Simulation summary

Within rev-vdW-DF2//r2SCAN+rVV10, the removal of one surface atom as Ge(g) on initially bare Ge(100), with buckled dimers (p(2×2)), after adsorbing 12.5 S per nm² (1.28 nm² cell) (remark: not checked against measurements; a rebuilt layer, which a real surface needn't reach; an upper bound) is found to have a ΔE_removal at the most favorable site found, with any ligands drawn from the surface of 4.79 eV.
Within harmonic transition-state theory on optB88-vdW//rev-vdW-DF2, the elementary step SiH3Cl* → SiH3* + Cl* on RuSi(110) (CsCl structure, Ru/Si termination) precovered with 14.4 Si nm⁻² (0.97 nm² cell) (remark: the same calculation in rev-vdW-DF2 missed its lab check on clean surfaces' barriers; the surface itself rearranges) is found to have a log10(k_rev/s⁻¹) at 300 °C, per site at unit coverages of -1.3.
Within r²SCAN, Ni at the Σ5 symmetric tilt grain boundary with [001] tilt axis and (210) GB plane in bcc Mo (one solute atom per 0.89 nm²) (remark: only its sign was checked against measurements) is found to have a solute-induced change in the work of separation per solute atom in the Rice-Wang model, lowest-energy site on either fracture surface (negative = embrittling) of -0.10 eV and a change in the Griffith work of interfacial separation due to the solute (most stable site on either fracture surface) of -0.02 J/m2.
Within LAK on r2SCAN geometries, an O atom (bonded to 1 Ga and 3 Zn; 3.99 Å from the defect) at interstitial H (charge -1; as a hydroxyl; nearest metals Zn at 2.4 Å, Ga at 2.4 Å, Zn at 2.5 Å, Zn at 2.6 Å and Ga at 2.6 Å) in amorphous In-Ga-Zn oxide (In:Ga:Zn = 1:3:6) (remark: such values missed their lab check; a learned potential made the glass; metals trap two of the electrons, and in HSE06 such forms are almost never as stable as charge +1; includes a lasting rearrangement of the glass) is found to have a nuclear quadrupole coupling constant C_Q of ¹⁷O of 2.21 MHz.
Within harmonic transition-state theory on RPBE//rev-vdW-DF2, the reaction cyclo[CCHCHCHCHCH]* → cyclo[CCCHCHCHCH]* + H* on Si/Ti-terminated Ti5Si3(0001) (remark: the program warned about an electronic state) is found to have a base-10 logarithm of the forward reaction rate constant in s⁻¹ at 200 °C of 7.0, a base-10 logarithm of the forward reaction rate constant in s⁻¹ at 300 °C of 8.1, a base-10 logarithm of the forward reaction rate constant in s⁻¹ at 400 °C of 8.9 and a log10(k_rev/s⁻¹) at 300 °C, per site at unit coverages of -8.2.
Within HSE06, Zn on Al's site next to a vacancy of O in α-Al2O3 (space group R-3c) (in its lowest form at each charge) (remark: not checked against measurements) is found to have a formation enthalpy change ΔHf of the defect (q = +1, EF = E_VBM) at -1.5% hydrostatic volumetric strain of 139 meV, a formation enthalpy change ΔHf of the defect (q = +1, EF = E_VBM) at +1.5% hydrostatic volumetric strain of -144 meV, a ΔE_form (-2% biaxial strain, (001) plane, q = +1, EF at VBM) of 335 meV, a ΔE_form (+2% biaxial strain, (001) plane, q = +1, EF at VBM) of -201 meV, a formation energy at -1% strain under [100] uniaxial stress relative to the unstrained crystal, charge state +1, energetically most favourable orientation, Fermi level at the valence band maximum of 18 meV and a formation energy at +1% strain under [100] uniaxial stress relative to the unstrained crystal, charge state +1, energetically most favourable orientation, Fermi level at the valence band maximum of -62 meV.
Ca-Ge codoped zincblende GaN with 25% and 25% of the cations replaced, respectively (stress-free, one quasi-random Ga24Ca12Ge12N48 cell) was studied in r2SCAN+rVV10, where its effective number of nearest neighbors of N equals 3.3 and its average bond length of N equals 1.952 angstrom.
The etch reaction PdCl2(s) + 2 H(Me2amd)(g) → Pd(Me2amd)2(g) + 2 HCl(g) (Me2amd = N,N'-dimethylacetamidinate) of bulk PdCl2 (space group Pnnm) was studied in r2SCAN+rVV10, where its overall ΔE per removed atom equals 2.15 eV.
Within rev-vdW-DF2, a 3-atom W cluster on bare GaAs(110) (lowest form found, including any reaction with the surface) (remark: the same calculation in r2SCAN+rVV10 missed its lab check; may include a change of the surface itself; an atom lies within the surface; it reacts with the surface, and a lower structure may well be missing) is found to have a binding energy per atom relative to isolated adatoms (positive = bound) of 0.75 eV.
Within transition-state theory on r2SCAN+rVV10, Si_1 on Al(100) (remark: this method missed its lab check on barriers) is found to have an adatom hop rate per path along the easy diffusion direction at 25 °C of 6.5e-05 s⁻¹, an adatom hop rate per path along the easy diffusion direction at 100 °C of 0.16 s⁻¹, an adatom hop rate per path along the easy diffusion direction at 250 °C of 1200 s⁻¹ and an adatom hop rate per path along the easy diffusion direction at 400 °C of 170000 s⁻¹.
Within ωB97X-D3(BJ), the reactant complex of the gas-phase ligand exchange Cu(P(CH3)3)Cp + Al(CH3)3 → Cu(P(CH3)3)(CH3) + Al(CH3)2Cp (singlet) is found to have a distance between the Al and C atoms that become bonded in the reaction of 2.88 angstrom and an Al-C Mayer bond order (bond formed by the reaction) of 0.28.
Substitutional nitrogen on the oxygen site in rutile tin(IV) oxide (net spin 1 μB at charge 0 and 0 μB at charge -1) was studied in DD-r2SCAN (remark: such values missed their lab check), where its luminescence band width at 0 K for capture of a hole by the defect with charge -1 equals 0.52 eV.
A W atom (bonded to 1 H at 1.86 Å and 5 Se at 2.50 to 2.53 Å; bonded to the added H; 3.1 Å into the monolayer WSe2 from the other interface) at a Se vacancy with added 2 H (charge -1; spin moment 1 μB; 2.0 Å into the monolayer WSe2 from the interface) in a stack of amorphous HfO2 on monolayer WSe2 was studied in PBEsol ΔSCF on HSE06+D3(BJ) geometries (remark: atoms' shifts narrowly missed their lab check; one small model of the interface), where its initial-state part of the W 4f shift (relative to the mean line inside the monolayer WSe2 without the defect) equals -0.47 eV and its final-state (screening) part of the W 4f shift (relative to the mean line inside the monolayer WSe2 without the defect) equals 0.00 eV.
Within TASK, interstitial H near the interface of amorphous ZrO2 on amorphous Al2O3 (4.7 Å into the amorphous Al2O3 from interface 2, bonded to 1 O at charge +1, bonded to 2 Al at charge -1) (remark: one site in one model; shallow levels aren't counted; its depth differs with its charge) is found to have a stable charge state at the VBM of amorphous ZrO2 of 1 e and a stable charge state at the CBM of amorphous ZrO2 of -1 e.
Within r2SCAN+rVV10, Zn_n (n = 2) on bare rutile-phase TiO2(110) (lowest flat-lying form) (remark: depends on the slab's thickness) is found to have a shortest Zn-Zn distance in the cluster of 2.50 angstrom, a nearest-neighbour distance to surface O of 1.93 angstrom, a net Bader charge of the cluster of 1.41 e, a Hirshfeld-partitioned net spin moment on the supported cluster of 0.0 μ_B and an adhesion energy of the cluster to the support, without cluster relaxation energy (positive = attractive) of 1.84 eV.
Within LAK on r2SCAN geometries, an In atom (bonded to 6 O; 3.37 Å from the defect) at interstitial H (charge -1; as H on metal; nearest metals Zn at 1.6 Å, In at 2.0 Å, In at 2.7 Å, Ga at 3.1 Å and In at 3.4 Å) in amorphous In-Ga-Zn oxide (In:Ga:Zn = 3:1:1) (remark: such values missed their lab check, which had only other elements; a learned potential made the glass; usually not the lowest form at this charge) is found to have an indium-115 quadrupolar coupling C_Q of -185 MHz.
Substitutional manganese on the boron site in c-boron nitride (charge +2, spin 1, about Td symmetry) was studied in HSE06, where its integrated spin density summed over all B sites equals 0.16 electrons, its integrated spin density summed over all Mn sites equals 2.25 electrons and its integrated spin density summed over all N sites equals -0.41 electrons.
An O atom (bonded to 4 In; 3.75 Å from the defect) at an O vacancy holding two H (charge 0; as two H on metals; the missing O was bonded to 2 In and 1 Zn; nearest metals Zn at 2.0 Å, In at 2.2 Å, In at 2.5 Å, Zn at 2.7 Å and In at 3.5 Å) in amorphous In-Zn oxide (In:Zn = 5:1) was studied in HSE06 on r2SCAN geometries (remark: such values missed their lab check; a learned potential made the glass; includes a lasting rearrangement of the glass; the sign means little, as η is near 1), where its nuclear quadrupole coupling constant C_Q of ¹⁷O equals 2.71 MHz.
monoclinic (P21/c) HfO2 with Sr on 3.12% of the cation sites and Ta on 6.25% of the cation sites (stress-free, one quasi-random Hf29Ta2SrO64 cell) was studied in r2SCAN+rVV10 (remark: not checked against measurements), where its relative energy with respect to the ferroelectric Pca2_1 phase equals -38.1 meV per formula unit.
An O vacancy (charge 0; 0.1 Å into the amorphous Al2O3 from the interface; nearest its centre are Al at 1.4 Å, Hf at 2.1 Å and Al at 2.1 Å) in a stack of bilayer of a-HfO2 on top of a-Al2O3 was studied in PBEsol on HSE06 geometries (remark: atoms' shifts narrowly missed their lab check; one small model of the interface; a lower structure may be missing), where its initial-state O 1s BE shift due to the defect for the atom with the lower of 2 distinct values 2.8 Å from its center equals -0.06 eV, its initial-state O 1s BE shift due to the defect for the atom with the higher of 2 distinct values 2.8 Å from its center equals 0.16 eV, its initial-state O 1s BE shift due to the defect for the atom with the lower of 2 distinct values 2.9 Å from its center equals -0.09 eV, its initial-state O 1s BE shift due to the defect for the atom with the higher of 2 distinct values 2.9 Å from its center equals 0.05 eV, its initial-state O 1s binding energy shift due to the defect, for a single atom 3.0 Å from the defect centre equals 0.00 eV and its initial-state Al 2p binding energy shift due to the defect, for a single atom 3.1 Å from the defect centre equals 0.04 eV.
Within r2SCAN+rVV10, the reaction AsH3(g) → AsH2* + H* (dissociative adsorption; AsH2 goes to the Al atom and H to the As atom) at two bonded surface atoms (bare Al and bare As) on clean (110) face of GaAs (1.35 nm² cell) (remark: this method missed its lab check on barriers; a higher saddle may lie on the way) is found to have a transition-state energy relative to the adsorbed state of 1.09 eV, a TS energy vs. separated reactants of 0.28 eV and an Ea,rev of 0.61 eV.
Randomly distributed substitutional Ir on Al sites in scandium trialuminide (Al3Sc) (space group Pm-3m) (12.0 per 100 lattice sites, or 16% of the Al sites, atoms at rest, averaged over directions) was studied in r2SCAN + Kubo-Greenwood on PBEsol geometries, where its electrical resistivity in the T → 0 limit equals 131 μΩ-cm and its ρ_res/c (c = defect concentration) equals 11 μΩ cm per % of sites.
Within HISS, C-site B complexed with H in the vicinity of the interface between SiO2 and basal-plane 4H-SiC (6.4 Å into the 4H-SiC from interface 1, the Si face, (0001), of 4H-SiC against SiO2) (remark: one site in one model; the passivant doesn't stay bonded at the defect; the same calculation in HSE06 missed its lab check) is found to have an ε(0/-2) − E_VBM, 4H-SiC of 3.19 eV.
An In atom (bonded to 6 O; 3.32 Å from the defect) at an O vacancy holding one H (charge +1; as H on metal; the missing O was bonded to 2 In and 2 Zn; nearest metals Zn at 1.8 Å, In at 2.2 Å, In at 2.2 Å, Zn at 2.9 Å and Zn at 3.5 Å) in amorphous InGaZnO_x (In/Ga/Zn molar ratio 5/1/3) was studied in HSE06 on r2SCAN geometries (remark: such values missed their lab check, which had only other elements; a learned potential made the glass), where its indium-115 quadrupolar coupling C_Q equals -260 MHz.